Simulation summary

- Ag₃Ga₂Zn₃ (C2/m), (0 1 0) facet, 8.5 Å film: r2SCAN+SOC work function 4.21 eV